formula	case	theory	remark	result
gas-phase reaction GeCl(NMe2)3 → Ge(NMe2)3 + Cl	-	ωB97M(2)//PBE0-D3(BJ)	-	bond strength as the dissociation enthalpy at T = 298 K 415.5 kJ mol⁻¹
Ta(NH₃)Br₃* → Ta(HBr)(NH₂)Br₂* on the N-terminated ε-TaN(101̄1) surface	-	rev-vdW-DF2	this method puts whole depositions too far uphill	reaction energy relative to isolated adsorbed species, without coadsorbate interactions 1.46 eV
alpha-quartz SiO₂(0001) bearing 9.7 geminal silanol groups per square nanometer	surface O atom (bonded to H and Si, and to Al of the adsorbate; donating an H bond to O; 0.1 Å below the adsorbate-free surface's top heavy atom) beside intact adsorbed AlMe2Cl, coverage 0.70 per nm²	r2SCAN+rVV10	-	O–H bond length 1.01 Å; O–Si bond length 1.65 Å; bond length between surface O and adsorbate Al 1.95 Å; hydrogen-bond distance from the donated H to the O acceptor 1.57 Å
third saddle point along the reaction coordinate for Ga–As cleavage by HF₂⁻ in water (GaAs modeled as a Ga(OH)₂(H₂O)-AsH₂ cluster)	3 further explicit waters, etchant at 1 mol/L, a path on which the metal first binds the new group; at this point: Ga-As breaks	ωB97M-V/SMD//B3LYP-D4	the vibrations don't confirm a saddle	Wiberg bond index of the Ga–As bond to the leaving group 0.22; partial charge on the central Ga from IAO population analysis 1.32 e; IAO charge on the leaving As 0.20 e